First-principles data

[TASK] near-interface oxygen vacancy in a-HfO2/a-InGa3Zn2O8, z = 4.4 Å into a-HfO2 (z = 0 at interface 1), bonding neighbors: 3 Hf (remark: one site in one model; shallow levels aren't counted; the defect moves or rebonds away from this site; a lower structure may be missing): stable charge state across the a-InGa3Zn2O8 band gap = 2 e
[HSE06 hybrid DFT] Si_Ga with added H near the a-Al2O3/a-InGa3Zn2O8 interface, a-InGa3Zn2O8 side of interface 1, d = 2.0 Å (remark: one site in one model; shallow levels aren't counted; the passivant doesn't stay bonded at the defect; its depth differs with its charge): stable charge state across the a-InGa3Zn2O8 band gap = 2 e